First-principles data

Task: estimate the RPBE//rev-vdW-DF2 result for the reaction C2* → 2 C* on Al-terminated θ-CuAl2(001) (remark: not checked against measurements).
Answer: reaction energy (each species adsorbed separately) -0.02 eV

Q: What does r2SCAN+rVV10 give for the reaction GaMe3 → GaMe2* + Me* (dissociative adsorption) on bare Mo(110) (1.12 nm² cell) (remark: not checked against measurements)?
A: The adsorption energy before reaction (negative if bound) is -1.99 eV and the reaction energy (from the separated reactants to the product) is -2.83 eV.

Q: What does LAK on r2SCAN geometries give for a Ga atom (neighbours O at 1.85, 1.88 and 1.90 Å; nearest metal Ga at 3.14 Å; 1.73 Å from the defect) with the most spin in its sphere at an O vacancy (charge +1; the missing O was bonded to 2 Ga and 1 Zn; nearest metals Ga at 1.7 Å, Ga at 2.2 Å, Ga at 3.1 Å, Zn at 3.3 Å and Zn at 3.4 Å) in amorphous In-Ga-Zn oxide (In:Ga:Zn = 1:1:2) (remark: a learned potential made the glass; this form is never the stable one in HSE06)?
A: The net s spin on the atom (in its PAW sphere) is 0.075 electrons, the net p spin on the atom (in its PAW sphere) is 0.070 electrons and the net d spin on the atom (in its PAW sphere) is 0.008 electrons.

Q: What does HSE06-D3(BJ)//r2SCAN+rVV10 give for the etch step (*O)2SiF2 + HF(g) + HF(g) → (*O)SiF3 + *OH + HF(g) (HF breaking the Si-O back bond, with a second HF as the proton's relay) on OH-terminated a-SiO₂, 4.1 OH/nm² (at a site where one Si atom starts bonded to F at 1.58, F at 1.58, O at 1.59, O at 1.61 Å, 1.45 nm² cell) (remark: r2SCAN+rVV10 missed its lab check on barriers; one patch of a glass that a learned potential made; one site of one small amorphous model; the reference surface relaxed to a lower form; the surface is metastable, as it has a lower form)?
A: The activation barrier (from the adsorbed state) is 0.98 eV, the transition-state energy (relative to the separated reactants) is -0.08 eV and the reverse barrier (from the adsorbed products) is 0.84 eV.

Q: What does r2SCAN+rVV10 give for acetylacetone (enol) adsorbed on hydroxylated monoclinic ZrO₂ (1̄11) surface with a bridging OH density of 4.5 nm⁻² (1.33 nm² cell)?
A: The change in the cell's dipole moment on adsorption (positive if its positive end points outward) is 0.67 e Å, the zero-point correction to the adsorption energy is 0.05 eV and the harmonic entropy of adsorption (250 °C, 1 bar) is -198 J/(mol K).

Q: What does r2SCAN+rVV10 give for tetrakis(ethylmethylamido)hafnium adsorbed on bare Pt(111) (1.07 nm² cell) (remark: crowded by its periodic images; its electronic state is in doubt)?
A: The change in the cell's dipole moment on adsorption (positive if its positive end points outward) is 1.13 e Å, the change in work function on adsorption is -1.92 eV, the zero-point correction to the adsorption energy is 0.07 eV and the harmonic entropy of adsorption (250 °C, 1 bar) is -305 J/(mol K).

Task: estimate the RPBE at r2SCAN's lattice result for the indium–silicon complex (In_Hf–Si_Hf) in monoclinic HfO₂ (charge -1, C1 symmetry, local vibrational mode: the 2nd highest of 2, mainly a stretch of O-Si) (remark: its lab check passed, but had no case like this; may lie within the host's longitudinal optical band).
Answer: harmonic wavenumber 837 cm-1

Q: What does r2SCAN + T-matrix and Boltzmann transport give for a germanium dopant on a tin site in rutile SnO₂ (P4₂/mnm) (neutral, averaged over directions) (remark: this method missed its lab check)?
A: The lattice thermal conductivity at 300 K (1e17 defects/cm³) is 47.1 W/(m K), the lattice thermal conductivity at 300 K (1e18 defects/cm³) is 47.1 W/(m K), the lattice thermal conductivity at 300 K (1e19 defects/cm³) is 46.6 W/(m K), the lattice thermal conductivity at 300 K (1e20 defects/cm³) is 42.6 W/(m K) and the lattice thermal conductivity at 300 K (1e21 defects/cm³) is 27.9 W/(m K).

Q: What does RPBE//rev-vdW-DF2 give for CH₃CHCH on the silicon-terminated IrSi(011) surface, Miller index referred to axes b < a < c (remark: the same calculation in rev-vdW-DF2 missed its lab check)?
A: The formation energy (against CH4(g) and H2(g)) is 3.20 eV.

Task: estimate the r2SCAN+rVV10 result for the reaction [C4H7O]* + Hf(NEtMe)4 → NEtMe* + [C4H7O]Hf(NEtMe)3* (Hf(NEtMe)4 = tetrakis(ethylmethylamido)hafnium) at a full inhibitor layer of butanal (bound by butanal → C4H7O* + ½ H2; 4.0 per nm²), less one molecule per cell, on bare W(110) (1.48 nm² cell) (remark: not checked against measurements).
Answer: reaction energy (from the separated reactants to the adsorbed products) -0.24 eV

Q: What does r2SCAN give for Al migration by the vacancy mechanism in Nb2N (P-31m) (on Nb's site, paired with a vacancy of Nb) (remark: not checked against measurements; activation energies built on it missed their lab check)?
A: The migration barrier (within the (001) plane) is 3.04 eV, the upper bound on the migration barrier (in all three dimensions) is 3.46 eV and the top of the highest hop in which the guest moves (above the lowest guest-vacancy pair) is 1.41 eV.

Task: estimate the optB88-vdW on rev-vdW-DF2 geometries result for an ordered monolayer of the carboxylic acid C13H26O2 (R-COOH → RCOO* + ½ H2, R = dodecyl) on unfunctionalized TiN(100) (4.48 molecules per nm², 2 per cell) (remark: not checked against measurements; noisy by about 0.05 eV).
Answer: work function of the uncoated surface 3.19 eV

Q: What does ωB97M-V//ωB97X-D3(BJ) give for the gas-phase dissociation AlH3(CO) → AlH3 + CO (remark: not checked against measurements)?
A: The bond dissociation energy at 0 K is 0.39 eV.

Task: estimate the r2SCAN result for the fluorine–nitrogen complex (F_O–N_O) in bixbyite In₂O₃ (Ia3̄) (charge 0, C1 symmetry, local vibrational mode: the only one) (remark: its lab check passed, but had no case like this).
Answer: isotope shift of the harmonic wavenumber (¹⁵N in place of ¹⁴N at the defect's N) -17.9 cm-1

Task: estimate the G0W0 from r2SCAN + r2SCAN relaxation energies result for a gold dopant on a silicon site in zinc-blende Ge₀.₅Si₀.₅ (remark: spin-orbit coupling matters here, and is left out; less sure for a partly filled d or f shell; not converged with the cell's size; not checked against measurements).
Answer: transition level above valence band (0/-1) 0.72 eV

Task: estimate the PBE0-D3(BJ) result for the gas-phase reaction GeCl3(NiPr2) → GeCl3(NHiPr) + propene (remark: not checked against measurements).
Answer: activation enthalpy at 298 K (one step) 265.4 kJ/mol and activation entropy at 298 K and 1 bar (one step) 9 J/(mol K)